Computed values

The reaction [C5H7O2]* + Hf(MeCp)2Me2 → Me* + [C5H7O2]Hf(MeCp)2Me* (Hf(MeCp)2Me2 = dimethylbis(methylcyclopentadienyl)hafnium) at a full inhibitor layer of acetylacetone (enol) (bound by Hacac + OH* → C5H7O2* + H2O; 3.3 per nm²), less one molecule per cell, on a-HfO2 with an OH site density of 6.7 sites/nm² (lateral cell area: 1.19 nm²) was studied in ωB97M-V//r2SCAN+rVV10 (remark: not checked against measurements; an unconfirmed saddle; one patch of a glass that a learned potential made), where its ΔE_TS (vs. separated reactants) equals 1.36 eV and its ΔE‡ (from the adsorbed state) equals 2.17 eV.